DFT results

Sc2MgHf [Pmmn] by r²SCAN -> net magnetic moment 0.53 μB per atom
G-phase Ni$_{16}$Cr$_{6}$Si$_{7}$ by r²SCAN -> calculated band gap 0.00 eV
V$_{2}$TiB$_{4}$ [Immm] by r²SCAN -> elongation of the equilibrium shape 1.07, flatness of the equilibrium shape 1.02, share of the equilibrium shape on its main form of face 50 %, mean surface energy of the equilibrium shape 3.56 J/m², formation energy of a 5 nm particle -0.730 eV per atom, sphericity of the equilibrium shape 0.94
BaCaSb4 [Pm] by r²SCAN+rVV10 -> net magnetic moment 0.00 μB per atom
GaZr$_{6}$C$_{4}$ [P6$_{3}$/mmc], (0001) face, slab: large by the study of adsorption in BEEF-vdW (on RPBE's structures) -> spread of the adsorption energy of H over BEEF-vdW's ensemble 0.12 eV
Bi$_{7}$O$_{6}$F$_{9}$ [Aem2] by r²SCAN -> volume 15.7 Å³ per atom
AlFeSc [Amm2] by r²SCAN -> volume 16.2 Å³ per atom
Be$_{2}$GeSiN$_{4}$ [Pc], (010) face by r²SCAN+rVV10 -> ionization potential 5.75 eV
U$_{3}$Sb$_{4}$ [I$\bar{4}$3d] by r²SCAN+rVV10 -> largest atomic moment 2.43 μB, magnetisation 0.14 T, size of the spin polarisation at Fermi level 5 %, lead of parallel spins over the best other order -23 meV per magnetic atom [lab value: ordered moment = 1.72 μB (Th3P4 type, for U, U1-4 sites, net moment along [001]), saturation moment per atom = 0.669 μB (Th3P4 type)]
Ti$_{4}$CN$_{3}$ [R$\bar{3}$m], neutral nitrogen vacancy by r²SCAN -> change of the net moment by a vacancy 0.00 μB
Cu9Au2Ge [P4/mmm], (113) surface by r²SCAN -> surface energy 1.21 J/m²
IrFeSr$_{2}$O$_{6}$ [P$\bar{1}$], (211) face by r²SCAN -> work function 5.02 eV
Nb6OsAl [Pm-3], (312) surface by r²SCAN -> surface energy 2.67 J/m²
MgK$_{2}$Br$_{4}$ [I4/mmm] by r²SCAN+rVV10 -> formation energy -1.84 eV per atom
TmIr2 [Fd-3m], (331) surface by r²SCAN -> surface energy 2.20 J/m²
V6Si5 [Ibam], (110) surface by r²SCAN -> work function 4.89 eV
Ti8NbV15O56 [R3] by HSE -> calculated band gap with spin-orbit coupling 3.46 eV
Al$_{3}$Tc$_{4}$ [I4/mmm] by r²SCAN -> formation energy -0.45 eV per atom
scheelite WSrO$_{4}$ [I4$_{1}$/a] by HSE -> net magnetic moment 0.00 μB per atom
Ti$_{8}$N$_{5}$ [P$\bar{4}$m2], Si at infinite dilution by r²SCAN -> heat of solution of Si on N's site 1.94 eV, heat of solution of Si on N's site at saturation 3.66 eV, change of volume by one atom of Si on N's site 15.9 Å³
RuZr$_{6}$O [Pmc2$_{1}$] by r²SCAN -> net magnetic moment 0.00 μB per atom
Cd$_{2}$BaCl$_{6}$ [P$\bar{3}$1m] by HSE -> calculated least direct gap 5.57 eV
La$_{2}$NHCl$_{2}$ [Ibam] by HSE -> calculated least direct gap 4.13 eV, calculated band gap with spin-orbit coupling 4.12 eV, density 5.04 g/cm³, energy above competing phases -58 meV/atom
Pb$_{3}$Ni$_{4}$Si [P2$_{1}$/m], (001) face, spin-restricted by r²SCAN -> work function 3.97 eV
AlZr$_{4}$N$_{2}$ [Cmcm] by r²SCAN -> density 6.29 g/cm³, energy above competing phases 52 meV/atom, cohesive energy 6.41 eV/atom, states at Fermi level 0.37 per eV per atom
AgAu4Sn [C2/m] by r²SCAN -> shear modulus 19 GPa, Young's modulus 53 GPa
CaMgTi2O6 [Pmc21] by HSE -> calculated band gap 4.17 eV
SbO$_{5}$P [C2/c] by r²SCAN -> depth of the self-trapped hole's level 2.30 eV, hole self-trapping energy 0.963 eV
Ga$_{5}$P$_{3}$Te$_{3}$ [Pc] by HSE -> calculated least direct gap 0.79 eV, density 5.00 g/cm³, energy above competing phases 36 meV/atom
defect spinel Ti$_{3}$Zn$_{2}$O$_{8}$, aluminum on the titanium site by r²SCAN, against HSE06's band edges -> defect's acceptor level, above the valence-band top 1.10 eV, defect's classical barrier to capture 0.93 eV, peak energy of the acceptor's emission 2.12 eV
NiVB [Cmcm], (131) face, spin-restricted by r²SCAN -> work function 4.29 eV
Cu$_{2}$Ni$_{4}$Sr$_{3}$P$_{6}$ [Immm] by r²SCAN -> volume 16.6 Å³ per atom